Calculated properties

reaction Ti(N(CH3)2)3Cp(g) + 2/3 Si3H8(g) → TiSi2(s) + 3 CH3NCH2(g) + 5/2 C2H4(g) + 5/3 H2(g); RPBE//rev-vdW-DF2 (remark: this method missed its lab check, putting depositions too far uphill); reaction energy from total electronic energies: 2.49 eV; reaction free energy ΔG(T = 200 °C, pi = 1 bar for each gas): -1.59 eV; reaction free energy ΔG(T = 300 °C, pi = 1 bar for each gas): -2.37 eV; reaction free energy ΔG(T = 400 °C, pi = 1 bar for each gas): -3.15 eV
In-Ga-O in the amorphous phase (In:Ga at. ratio 3:1), O atom (bonded to 1 In and 2 Ga; to 2 In and 2 Ga without the defect; 2.94 Å from the defect) at an O vacancy (charge +2; the missing O was bonded to 2 In and 1 Ga; nearest metals In at 2.5 Å, In at 2.6 Å, Ga at 2.9 Å, Ga at 3.1 Å and In at 3.5 Å); HSE06 on r2SCAN geometries (remark: such values missed their lab check; a learned potential made the glass); NQCC C_Q for ¹⁷O: 5.78 MHz